DFT results

When Pt on Si's site near the interface of pseudomorphic Si0.75Ge0.25 on Si(001) (2.1 Å into the Si0.75Ge0.25 from interface 1, at a site bonded to 4 Si) is calculated with TASK (remark: one site in one model; shallow levels aren't counted), the stable charge with the Fermi level at the VBM of Si0.75Ge0.25 is 0.00 e and the stable charge with the Fermi level at the CBM of Si0.75Ge0.25 is -1 e.
We ran r2SCAN meta-GGA on V_O+F near the SiO₂/Si₀.₇₅Ge₀.₂₅(110) interface, with the Si₀.₇₅Ge₀.₂₅ strained to Si (z = 0.3 Å into amorphous SiO₂, with z = 0 at interface 1) (remark: one site in one model; shallow levels aren't counted) and found that its stable charge with the Fermi level at the VBM of Si0.75Ge0.25 is 1 e and its stable charge with the Fermi level at the CBM of Si0.75Ge0.25 is -1 e.